DFT results

1. As1 Ge1 Mg1 Sb1 (space group P-4, no. 81), (2,2) superlattice: SG4 hole eff. mass (directional harmonic avg.) 0.134 mₑ
2. Bi1 Sb1 Sc3 Te1 (space group P2/m, no. 10), (1,1) superlattice: LDA (remark: doubtful: it includes the strain energy of another functional's geometry) E_f -1.05 eV per atom
3. At2 Mg1 (space group I-42d, no. 122): PBEsol E_f -0.94 eV per atom
4. ordered Hf0.5Ti0.5Te2 (space group C2/m, no. 12): rev-vdW-DF2 cell volume per atom 28.2 A^3/atom
5. Sc2VPO8 (space group I-4m2), 1 + 1 superlattice: HSE06 mass density 3.724 g/cm³, avg. NN distance r_NN 1.705 Å, a-axis lattice constant 6.710 Å, lattice parameter c 5.939 Å, average distance d_avg from V to the 4 nearest atoms 1.688 Å, average distance d_avg from P to the 4 nearest atoms 1.537 Å
6. In1 Ni1 Pt1 Y1 (space group P63mc, no. 186): MACE-MPA-0 (machine-learned potential) elastic stiffness coefficient c44 40.06 GPa, largest normal-mode wavenumber at the simulation cell's Brillouin-zone center 163.1 1/cm, Hill-averaged Poisson ratio 0.348, v_L (polycrystal) 3.945 km/s, polycrystalline shear wave velocity 1.907 km/s, θ_D from elastic constants 237.3 K
7. Al2 Co2 Pt2 Ta1 Ti1 (space group Pmm2, no. 25), (1,1) superlattice: WC electronic density of states near the Fermi level (within about 0.4 eV) 0.771 states/eV per atom
8. CaCoRuSiGe (space group P4mm), 1 + 1 superlattice: r2SCAN cell volume per atom 16.4 A^3/atom
9. LiNaTa2Se6 (space group Amm2): HSE06@PBE calculated band gap E_g 1.91 eV
10. Cu2 Pt3 (space group R-3m, no. 166): PBEsol electronic density of states near the Fermi level (within about 0.4 eV) 0.819 states/eV per atom, G_VRH 79.88 GPa, Young's modulus (Voigt–Reuss–Hill average) 215.5 GPa, elastic stiffness coefficient c11 408.4 GPa, elastic stiffness coefficient c12 176.2 GPa, elastic stiffness coefficient c13 158.6 GPa
11. Ru1 Ta5 (space group C2/m, no. 12): PET-OMAD-S (machine-learned potential) E_f -0.18 eV per atom
12. Sc2Se3, sheet: N12-SX E_vac − E_CBM 4.51 eV
13. CoPt2NiAl4 (space group Pmmm): MACE-MPA-0 (machine-learned potential) (remark: doubtful: it relaxed to a cell whose proportions differ from the given one's by over 8%) G_VRH 51.18 GPa, Young's modulus (Voigt–Reuss–Hill average) 141.1 GPa, Hill-averaged Poisson ratio 0.378, v_L (polycrystal) 5.186 km/s, polycrystalline shear wave velocity 2.296 km/s, θ_D from elastic constants 326.8 K
14. Ta3Al (space group Cmcm): PET-OMAD-S (machine-learned potential) E_f -0.13 eV per atom; vs experimental value: Ta3Al (phase not stated): formation enthalpy = -37.2 kJ/mol, or -0.0964 eV/atom (298 K, Knudsen effusion mass spectrometry)
15. ordered LaNiSnSi0.5Ge0.5 (space group Amm2, no. 38), (1,1) superlattice: PBEsol electronic density of states near the Fermi level (within about 0.4 eV) 0.410 states/eV per atom
16. Mg2 P2 Sr1 (space group I4/mmm, no. 139): r2SCAN E_f -1.01 eV per atom
17. CoAlGe (space group P4/nmm): WC (remark: doubtful: it includes the strain energy of another functional's geometry) E_f -0.37 eV per atom
18. HfZrTiRuN4 (space group Pm), 2 + 2 superlattice: r2SCAN mass density 9.199 g/cm³, avg. NN distance r_NN 2.150 Å, a-axis lattice constant 5.165 Å, cell length b 3.210 Å, lattice parameter c 10.40 Å, lattice angle β of the conventional cell 96.27 deg
19. ordered NaCuBr0.5Cl0.5I (space group P3m1, no. 156), (1,1) superlattice: PBEsol hole eff. mass (directional harmonic avg.) 0.602 mₑ
20. SrAgBiSe3 (space group P21/m): SevenNet-0+D3(BJ) (machine-learned potential) E_f -0.89 eV per atom
21. Ca2 In1 Ir2 (space group Immm, no. 71): PBEsol electronic density of states near the Fermi level (within about 0.4 eV) 0.504 states/eV per atom
22. Ag1 Au1 Mg2 Y4 (space group P4/mmm, no. 123), (1,1) superlattice: PBEsol cell volume per atom 24.2 A^3/atom
23. AlB2-type MgB2 (space group P6/mmm): HSE06 electronic density of states near the Fermi level (within about 0.4 eV) 0.190 states/eV per atom
24. EuGe2-type barium disilicide: r2SCAN electronic density of states near the Fermi level (within about 0.4 eV) 0.295 states/eV per atom
25. aluminum antimonide (AlSb) (space group P42/mnm, no. 136): PET-OMAD-S (machine-learned potential) E_f -0.05 eV per atom; vs experimental value: AlSb (zincblende, F-43m): formation enthalpy = -50.4 kJ/mol (298.15 K)
26. Co1 Ge2 Ni1 Zr2 (space group Pmc21, no. 26), (1,1) superlattice: MS-B86bl (remark: doubtful: it includes the strain energy of another functional's geometry) E_f -0.80 eV per atom
27. Cr1 Cu3 (space group Pm-3m, no. 221): rMS-RPBEl (remark: not the ground state) magnetization M 1.09 μ_B/atom
28. In2H2SeS (space group P1), 1 + 1 superlattice: PET-OMAD-S+D3(BJ) (machine-learned potential) (remark: doubtful: it relaxed to a cell whose proportions differ from the given one's by over 8%) E_f -0.31 eV per atom
29. Ni2 Pd1 Ta1 (space group Pmmn, no. 59): r2SCAN E_f -0.32 eV per atom
30. Au1 Pb1 Sn1 Sr1 (space group Amm2, no. 38), (1,1) superlattice: N12 (remark: doubtful: it relaxed to a cell whose proportions differ from the given one's by over 8%) E_f -0.35 eV per atom
31. Sn2SeS (space group Pm), 1 + 1 superlattice: LDA calculated band gap E_g 0.26 eV
32. magnesium germanium phosphide (MgGeP2) (space group R3m, no. 160): r2SCAN a-axis lattice constant 3.964 Å, lattice parameter c 19.81 Å, mass density 2.937 g/cm³, avg. NN distance r_NN 2.336 Å, average distance d_avg from Mg to the 4 nearest atoms 2.473 Å; vs experimental value: MgGeP2 (sphalerite, F-43m): density = 2.92 g/cm³ (298 K, X-ray)